Formula & Space group & Method & Result \\
\hline
Sc2UO6 & P-31m & r²SCAN & net magnetic moment μ 0.00 Bohr magnetons per atom \\
BaOsSi & #129 & vdW-DF3-opt2 & cell volume per atom 25.2 Å3/atom \\